{"compound": "AlAsO4", "space_group": "Cmmm", "method": "TASK", "hole mass (harmonic mean over directions) [m_e]": 1.280}
{"compound": "MnSiAl", "space_group": "P42/mmc", "method": "SevenNet-l3i5 (machine-learned potential)", "formation energy [eV per atom]": -0.33}
{"compound": "VFeCoZn", "space_group": "F-43m", "method": "r²SCAN", "remark": "without LO-TO splitting", "highest zone-center phonon [cm⁻¹]": 287}
{"compound": "Si2CSn", "space_group": "Fmm2", "method": "mBJ", "electron effective mass [electron masses]": 0.19}
{"compound": "Nb2AsP", "space_group": "Imm2", "method": "LAK", "formation energy [eV per atom]": -0.85}
{"compound": "CdInAsS", "space_group": "R3m", "method": "PBEsol", "bulk modulus [GPa]": 58}
{"compound": "GeBiTe2Se", "space_group": "C2", "system": "-1% biaxial strain parallel to (001)", "method": "PET-OMat-S+D3(BJ) (machine-learned potential)", "volume [Å³ per atom]": 30.5}
{"compound": "RbAlPH", "space_group": "P63mc", "system": "-3% biaxial strain parallel to (0001)", "method": "r²SCAN", "energy relative to the unstrained cell [meV/atom]": 14.37, "mean in-plane stress, positive in tension [GPa]": -3.657}
{"compound": "Nd2Ni2GeSi", "space_group": "P-6m2", "method": "r²SCAN", "computed band gap [eV]": 0.00}
{"compound": "cubic Nb3Sn", "measured": "band gap = 0 eV (A15, a metal, no gap)", "method": "LDA", "computed band gap [eV]": 0.00}
{"compound": "Y2ZnNi3", "space_group": "R-3m", "method": "PET-OMat-S (machine-learned potential)", "shear modulus (Hill average) [GPa]": 36.50, "Young's modulus (Hill average) [GPa]": 97.81, "elastic constant C11 [GPa]": 168.0, "elastic constant C12 [GPa]": 55.71, "elastic constant C13 [GPa]": 76.44, "elastic constant C33 [GPa]": 162.6}
{"compound": "Sr2CdAu", "space_group": "Amm2", "method": "r²SCAN", "density of states within about 0.2 eV of the Fermi level [states/eV per atom]": 0.683, "mean Fermi velocity [10⁵ m/s]": 4.329, "Drude plasma energy (mean over directions) [eV]": 3.766, "resistivity times mean free path, ρλ (mean over directions) [10⁻¹⁶ Ω m²]": 20.11}